First-principles data

| compound | method | remark | reaction energy (each species adsorbed separately) [eV] |
|---|---|---|---|
| reaction CCHCHCHCC* + O* → CCCHCHCC* + OH* on the Mo(321) surface | rev-vdW-DF2 | not checked against measurements | 0.65 |